{"compound": "Ni(dmap)2 adsorbed on Al/Ni-terminated NiAl(110) precovered with 12.2 Al per nm²", "system": "1.64 nm² cell, dmap: 1-dimethylamino-2-propoxide", "method": "rev-vdW-DF2", "remark": "this method missed its lab check on clean surfaces", "ΔE_ads (negative for stable adsorption) [eV]": -2.31, "weakening of adsorption relative to the clean surface (positive if weaker) [eV]": -0.28}
{"compound": "Ru(EtCp)2 adsorbed on Al-terminated RuAl(100) precovered with 13.6 H per nm²", "system": "1.61 nm² cell", "method": "optB88-vdW//rev-vdW-DF2", "remark": "the same calculation in rev-vdW-DF2 missed its lab check on clean surfaces", "ΔE_ads (negative for stable adsorption) [eV]": -1.74}
{"compound": "MoO2Br2 adsorbed on Mo(321) precovered with 12.6 NH per nm²", "system": "1.11 nm² cell", "method": "optB88-vdW//rev-vdW-DF2", "remark": "the same calculation in rev-vdW-DF2 missed its lab check on clean surfaces; it may split as it lands; a ligand has nearly left the adsorbed molecule", "ΔE_ads (negative for stable adsorption) [eV]": -3.68}
{"compound": "SiH4 adsorbed on the Si-terminated (111) face of NiSi2 after preadsorption of 5.2 CH2CHCH2 species per nm²", "system": "1.15 nm² cell", "method": "RPBE//rev-vdW-DF2", "remark": "the same calculation in rev-vdW-DF2 missed its lab check on clean surfaces; the surface itself rearranges; the layer has a lower arrangement that the search missed; the search may have missed a lower arrangement of the layer", "ΔE_ads (negative for stable adsorption) [eV]": 0.11, "weakening of adsorption relative to the clean surface (positive if weaker) [eV]": 0.02}
{"compound": "Co(CO)3(NO) adsorbed on Al/Co-terminated CoAl(110) precovered with 4.4 CH3 per nm²", "system": "0.91 nm² cell", "method": "r2SCAN+rVV10//rev-vdW-DF2", "remark": "the same calculation in rev-vdW-DF2 missed its lab check on clean surfaces; the layer rearranges into a higher form than its reference, and a lower one may exist; the slab's lower magnetic state isn't used", "ΔE_ads (negative for stable adsorption) [eV]": -2.80}
{"compound": "Ru(acac)3* on Ru(10-15) with 5.9 Al* per nm²", "system": "1.69 nm² cell, acac: acetylacetonate", "method": "optB88-vdW//rev-vdW-DF2", "remark": "the same calculation in rev-vdW-DF2 missed its lab check on clean surfaces", "ΔE_ads (negative for stable adsorption) [eV]": -2.88}
{"compound": "Co(CO)4 adsorbed on Si-terminated CoSi2(111) precovered with 8.1 H per nm²", "system": "1.12 nm² cell", "method": "RPBE//rev-vdW-DF2", "remark": "the same calculation in rev-vdW-DF2 missed its lab check on clean surfaces; the layer has a lower arrangement that the search missed", "ΔE_ads (negative for stable adsorption) [eV]": -0.51, "weakening of adsorption relative to the clean surface (positive if weaker) [eV]": 0.07}
{"compound": "CoCp(CO)2 adsorbed on fluorinated bixbyite In2O3(111), with 3.4 bridging F per nm²", "system": "coverage 0.56 per nm², intact", "method": "r2SCAN+rVV10", "remark": "not checked against measurements", "binding energy to the surface (negative if bound) [eV]": -1.21}
{"compound": "C2H4 on the bare (0001) facet of hexagonal La2O3", "system": "coverage 0.83 per nm², intact", "method": "RPBE-D3//r2SCAN+rVV10", "binding energy to the surface (negative if bound) [eV]": -0.31}
{"compound": "Zr(NMe2)4 adsorbed on Si(100)-(2×1), with one NH2 and one H on each dimer, and every NH2 on the same side of the row", "system": "coverage 0.85 per nm², intact", "method": "ωB97M-V//r2SCAN+rVV10", "remark": "not checked against measurements", "binding energy to the surface (negative if bound) [eV]": -1.03}
{"compound": "BuSH adsorbed on bare monoclinic HfO2(-111)", "system": "coverage 0.76 per nm², intact", "method": "ωB97M-V//r2SCAN+rVV10", "remark": "not checked against measurements", "binding energy to the surface (negative if bound) [eV]": -1.33}
{"compound": "HI on Rh(111) with 6.0 preadsorbed Cl atoms per nm²", "system": "1.01 nm² cell", "method": "RPBE//rev-vdW-DF2", "remark": "the same calculation in rev-vdW-DF2 missed its lab check on clean surfaces", "ΔE_ads (negative for stable adsorption) [eV]": -0.01}
{"compound": "BCl3 adsorbate on a fluorinated wz-ZnO(0001) slab with 5.6 bridging F per nm²", "system": "coverage 0.92 per nm², intact", "method": "HSE06-D3//r2SCAN+rVV10", "remark": "not checked against measurements; the slab has an unscreened polarization field; a bond of the surface opens", "binding energy to the surface (negative if bound) [eV]": -2.38}
{"compound": "O2/SrO-terminated tetragonal SrTiO3(001) (clean)", "system": "coverage 0.83 per nm², intact", "method": "ωB97M-V//r2SCAN+rVV10", "remark": "not checked against measurements; the real surface's reconstruction is left out", "binding energy to the surface (negative if bound) [eV]": -0.05}
{"compound": "CO2 adsorbed on Al/Cu-terminated θ-CuAl2(101)", "method": "RPBE//rev-vdW-DF2", "remark": "the same calculation in rev-vdW-DF2 missed its lab check", "ΔE_ads (negative for stable adsorption) [eV]": 0.09, "formation energy (gas-phase references: H2O, CH4, H2) [eV]": 2.11}
{"compound": "SiHCl3 on tetragonal WSi2(112), Si-terminated, precovered with N(CH3)2 (4.0 nm⁻²)", "system": "1.24 nm² cell", "method": "optB88-vdW//rev-vdW-DF2", "remark": "the same calculation in rev-vdW-DF2 missed its lab check on clean surfaces", "ΔE_ads (negative for stable adsorption) [eV]": -0.51, "weakening of adsorption relative to the clean surface (positive if weaker) [eV]": -0.01}
{"compound": "EtSH adsorbed on AlN(10-10), with one OH on each top Al and one H on each top N", "system": "coverage 1.08 per nm², intact", "method": "ωB97M-V//r2SCAN+rVV10", "remark": "not checked against measurements; the surface is metastable, as it has a lower form", "binding energy to the surface (negative if bound) [eV]": -0.43}
{"compound": "ZrI4 on aluminum-terminated D0₂₃-structured ZrAl3(110)", "method": "r2SCAN+rVV10//rev-vdW-DF2", "remark": "the same calculation in rev-vdW-DF2 missed its lab check", "ΔE_ads (negative for stable adsorption) [eV]": -2.88, "E_f [reference phases: Zr(s), HI(g), H2(g)] [eV]": -8.35}
{"compound": "adsorbed Ir(C2H4)2(acac) on iridium (111) carrying 11.2 Al adatoms/nm²", "system": "1.61 nm² cell, acac: acetylacetonate", "method": "rev-vdW-DF2", "remark": "this method missed its lab check on clean surfaces; the surface itself rearranges; an adsorbed state may be short-lived; the search may have missed a lower arrangement of the layer", "ΔE_ads (negative for stable adsorption) [eV]": -3.65}
{"compound": "cyclo[C(CH3)(SiCl3)CHCHCHCH]/ScSi(010), Sc/Si termination, axes c < a < b", "method": "rev-vdW-DF2", "remark": "this method missed its lab check; some starts fell apart, so it may be short-lived", "ΔE_ads (negative for stable adsorption) [eV]": -1.48, "formation energy with CH4(g), SiH4(g), HCl(g) and H2(g) as reference species [eV]": 2.55}
{"compound": "SiH4 on tetragonal MoSi2(112), Si-terminated, precovered with PF3 (4.0 nm⁻²)", "system": "1.24 nm² cell", "method": "RPBE//rev-vdW-DF2", "remark": "the same calculation in rev-vdW-DF2 missed its lab check on clean surfaces; the surface itself rearranges; the layer rearranges into a lower form than its reference; an adsorbed state may be short-lived; the layer has a lower arrangement that the search missed; the search may have missed a lower arrangement of the layer", "ΔE_ads (negative for stable adsorption) [eV]": 0.10, "weakening of adsorption relative to the clean surface (positive if weaker) [eV]": -0.01}
{"compound": "Si2Cl6 adsorbed on a Co/Si-terminated CoSi(100) slab already carrying 0.6 iPr-dad per nm²", "system": "1.56 nm² cell, iPr-dad: 1,4-diisopropyl-1,4-diazabutadiene", "method": "rev-vdW-DF2", "remark": "this method missed its lab check on clean surfaces; an adsorbed state may be short-lived", "ΔE_ads (negative for stable adsorption) [eV]": -1.61}
{"compound": "H2O2 adsorbed at the bare (110) facet of In0.5Ga0.5As", "system": "coverage 0.69 per nm², intact", "method": "RPBE-D3//r2SCAN+rVV10", "remark": "the same calculation in r2SCAN+rVV10 missed its lab check; the alloy is an ordered stand-in; at best metastable, as a reacted form is lower in r2SCAN+rVV10", "binding energy to the surface (negative if bound) [eV]": -0.65}
{"compound": "Ni(CH2CHCH2)2 adsorbed on Ni-terminated δ-Ni2Si(100) (axes b < a < c) precovered with 2.9 N(CH3)2 per nm²", "system": "1.05 nm² cell", "method": "optB88-vdW//rev-vdW-DF2", "remark": "the same calculation in rev-vdW-DF2 missed its lab check on clean surfaces; the layer rearranges into a higher form than its reference, and a lower one may exist; an adsorbed state may be short-lived", "ΔE_ads (negative for stable adsorption) [eV]": -1.38}